Calculated properties

formula & symmetry & functional & real part ε$_{1}$ of the complex permittivity for 633 nm light & imaginary part of the dielectric function at 633 nm \\
\hline
Rh$_{2}$NbHf$_{3}$ & P4/mmm, no. 123 & r2SCAN & -7.4 & 17 \\
Ni$_{2}$CoV$_{3}$ & P4/mmm, no. 123 & r2SCAN & -0.58 & 30 \\
Al$_{2}$NiHf$_{3}$N & Fd$\bar{3}$m, no. 227 & r2SCAN & 1.3 & 18 \\
Au$_{3}$Y$_{8}$Te$_{4}$Se & R$\bar{3}$m, no. 166 & r2SCAN+rVV10 & 3.1 & 5.4 \\
ScCa & P4/nmm, no. 129 & r2SCAN & -10 & 11 \\
MnFeAl2 & Cmmm & r2SCAN & 5.0 & 21 \\
Ga$_{5}$Pt$_{2}$Sr$_{5}$ & C2/m, no. 12 & r2SCAN & -6.7 & 9.5 \\
YbH$_{2}$P$_{2}$O$_{7}$ & C2/c, no. 15 & r2SCAN & 3.2 & 0.08 \\
RhRuScGe & F$\bar{4}$3m, no. 216 & r2SCAN & 10 & 25 \\
ZnPtLa & Pnma, no. 62 & r2SCAN & -2.6 & 13 \\
AlGa$_{2}$Pd$_{6}$ & P4$_{2}$/mnm, no. 136 & r2SCAN & -7.3 & 12 \\
SnGa$_{6}$Mg & Amm2, no. 38 & r2SCAN & -49 & 25 \\
TiCoPtCu & Pmmm & r2SCAN & 5.1 & 48 \\
Ni3PdZn4 & R-3m & r2SCAN & -5.9 & 13 \\
Mg$_{3}$Dy & Fm$\bar{3}$m, no. 225 & r2SCAN & -2.3 & 19 \\
Pt$_{2}$Y$_{5}$Sb & I4/mcm, no. 140 & r2SCAN & -2.8 & 13 \\